First-principles data

We ran DFT-HSE06 on a Cl-on-C substitution neighboring an As-on-Si substitution in 4H-SiC (space group P6₃mc) (4H polytype, charge -1, spin 1/2, on the hexagonal site of C and the hexagonal site of Si, about C1 symmetry, nucleus: As with 3 C at 1.91 Å and 3 Si at 2.52 to 2.53 Å, part of the defect, 4.18 Å from the atom with the most spin) (remark: the isotropic part lacks core polarization; in a test radical the isotropic part was over 25% off the all-electron value) and found that its principal ⁷⁵As hyperfine value (smallest in size) is -0.96 MHz, its principal ⁷⁵As hyperfine value (middle in size) is -1.02 MHz and its principal ⁷⁵As hyperfine value (largest in size) is -1.09 MHz.
We ran DFT-HSE06 on an As vacancy defect neighboring a Zn-on-Ga substitution in GaAs (charge -1, spin 1/2, about Cs symmetry, nucleus: As with 4 Ga at 2.44 to 2.52 Å, 5.96 Å from the atom with the most spin, mean of 2 alike) (remark: this charge is never the stable one; the isotropic part lacks core polarization; in a test radical the isotropic part was over 25% off the all-electron value) and found that its principal ⁷⁵As hyperfine value (smallest in size) is 108 MHz, its principal ⁷⁵As hyperfine value (middle in size) is 110 MHz and its principal ⁷⁵As hyperfine value (largest in size) is 132 MHz.